Calculated properties

formula, space group, theory, result
Ga2Au3Ca, "P6_3/mmc, hexagonal", r2SCAN meta-GGA, unscreened Drude plasma frequency ħω_p 6.27 eV; smallest eigenvalue of the unscreened plasma frequency tensor 5.25 eV; energy of the lowest-lying plasmon 11.70 eV; quasi-static Q_LSPR (−ε_1/ε_2) at 633 nm 0.52; solar absorptance at zero transmittance 29 %; VLT (10 nm film) 22 %
ScMg4Pd5, P4/mmm, r2SCAN meta-GGA, unscreened Drude plasma frequency ħω_p 5.85 eV; smallest eigenvalue of the unscreened plasma frequency tensor 5.12 eV; energy of the lowest-lying plasmon 13.09 eV; quasi-static Q_LSPR (−ε_1/ε_2) at 633 nm 0.83; solar absorptance at zero transmittance 29 %; VLT (10 nm film) 39 %
Au7Ba2As, "P-4m2, tetragonal", r2SCAN meta-GGA, unscreened Drude plasma frequency ħω_p 2.71 eV; smallest eigenvalue of the unscreened plasma frequency tensor 2.09 eV; quasi-static Q_LSPR (−ε_1/ε_2) at 633 nm 0.16; solar absorptance at zero transmittance 44 %; VLT (10 nm film) 27 %; width of the photon-energy range with hyperbolic dispersion 0.00 eV
Pd2ZrCa, "P4/mmm, tetragonal", r2SCAN meta-GGA, unscreened Drude plasma frequency ħω_p 4.62 eV; smallest eigenvalue of the unscreened plasma frequency tensor 3.92 eV; energy of the lowest-lying plasmon 10.88 eV; quasi-static Q_LSPR (−ε_1/ε_2) at 633 nm 0.45; solar absorptance at zero transmittance 42 %; VLT (10 nm film) 38 %